DFT results

rupture of the Si–N linkage upon HF2⁻ attack on Si(OH)3–NH2 (a molecular model of silicon nitride) in aqueous media, with 3 extra explicit water molecules and 1 M etchant, via an associative route by ωB97M-V/C-PCM//B3LYP-D4 (remark: this method missed its lab check; the change with temperature is unreliable; ωB97M-V's Si-N barriers are far below those from measured etch rates) => log10 of the pseudo-first-order Eyring rate constant per bond in s⁻¹ at 80 °C and 1 mol/L etchant 5.6
CaCuIn2 in Cmcm, r2SCAN structure, axes a < c < b by r2SCAN => Sharvin conductance per unit area through the (111) plane 0.411 ×10¹⁵ S/m²
native copper oxide modeled as Cu2O(100) with 5.6 bridging OH nm⁻², reaction O-H* + MoCl5 → O-MoCl4* + HCl at a full inhibitor layer of butylphosphonic acid (bound by BuPO3H2 + OH* → PC4H10O3* + H2O; 5.6 per nm²), less one molecule per cell,, 1.43 nm² slab cell, gas phase at 10 Pa by transition-state theory on HSE06-D3(BJ)//r²SCAN+rVV10 (remark: not checked against measurements; a higher saddle may lie on the way; a surface atom is drawn up, over an unknown barrier; an unconfirmed saddle; its electronic state is in doubt; the adsorbed precursor is ionized, so this holds only at about one per cell; the reference layer relaxed to a lower form; with estimated vibrations) => log10 of the net rate per site in s⁻¹ at 250 °C, for this reaction in the absence of competing ones -4.4, log10 of the net rate per site in s⁻¹ at 400 °C, for this reaction in the absence of competing ones -2.8, log10 of the net rate per site in s⁻¹ at 550 °C, for this reaction in the absence of competing ones -1.8
P replacing Ti at the (011) twin boundary of C54-type TiSi2, 0.88 solute atoms per nm², with a the shortest axis and c the longest by LAK + Landauer transport (remark: the same calculation in r2SCAN missed its lab check on pure metals' clean boundaries; may not be converged) => impurity-induced excess boundary resistance (resistance × area) 0.315 fΩ m², RA product 1.13 fΩ m², mean electron reflection probability 41.0 %, Landauer conductance per unit area 0.3631 ×10¹⁵ S/m²
Mo3Si in Pm-3n, Mo vacancy by r2SCAN => defect relaxation volume (128-site supercell) -6.0 Å^3
reactant complex of the gas-phase ligand exchange Ni(tmeda)Cl2 + BH3 → NiH(tmeda)Cl + BH2Cl, triplet; tmeda: tetramethylethylenediamine by PBE0-D3(BJ)//ωB97X-D3(BJ) (remark: not checked against measurements) => 298 K enthalpy referenced to the isolated reactants -71.5 kJ/mol
amorphous In-Ga-Zn oxide (In:Ga:Zn = 2:1:1), In atom (bonded to 6 O; 3.95 Å from the defect) at an O vacancy (charge 0; the missing O was bonded to 2 Ga and 1 Zn; nearest metals Zn at 1.5 Å, Ga at 1.6 Å, Ga at 2.3 Å, Ga at 2.5 Å and Ga at 3.4 Å) by r2SCAN (remark: not checked against measurements; a learned potential made the glass; with the core hole its sign may differ) => initial-state chemical shift of the In 1s binding energy from its mean in the defect-free film 0.13 eV, defect-induced initial-state shift in the In 1s binding energy of the same atom -0.04 eV
GaEt3 adsorbed on hydroxylated α-Al2O3(0001), with 15.3 bridging OH per nm², non-dissociative adsorption, θ = 0.73 nm⁻² by RPBE-D3//r²SCAN+rVV10 (remark: not checked against measurements) => energy of adsorption, negative when adsorption is favorable -1.14 eV